Crystal; Symmetry; Theory; Absorptive part ε2 of the interband dielectric function averaged from 800 to 2500 nm
Ga5 Ni2 Y1; Immm, no. 71; r2SCAN; 28
rocksalt gallium monotelluride; -; r2SCAN; 0.37
Au8 Ta1; I4/mmm, no. 139; r2SCAN; 48
Cu1 In1 Mg1 Ti1; P4mm, no. 99; r2SCAN; 31
Li2ZnGa; F-43m; r2SCAN; 12
Al1 Au2 Mg1 Zn1; P3m1, no. 156; r2SCAN; 13
Ir1 Rh1 Si2 Sr1; I-4m2, no. 119; r2SCAN; 20
LaIrGe; Pnma; r2SCAN; 43
Cr1 Fe1 Ir2; Pmmm, no. 47; r2SCAN; 57
Ag1 Y5 Zn4; P4/mmm, no. 123; r2SCAN; 22
Zr4GaSb; P4/mcc; r2SCAN; 33
La2 Pt1 Te1; P6_3/mmc, no. 194; r²SCAN+rVV10; 22